First-principles data

monoclinic ZrO2, Cl_O–F_O complex, 0 charge state, on the oxygen site with 3 zirconium neighbors between 2.05 and 2.16 Å
functional: DFT (r2SCAN)
Bader charge of Zr (one atom 3.7 Å from the defect's centre): 2.60 e
Bader charge of O (one atom 4.0 Å from the defect's centre): -1.36 e
Bader charge of Zr (one atom 4.2 Å from the defect's centre): 2.50 e
Bader charge of Zr (one atom 5.0 Å from the defect's centre): 2.53 e
Bader charge of O (one atom 5.6 Å from the defect's centre): -1.34 e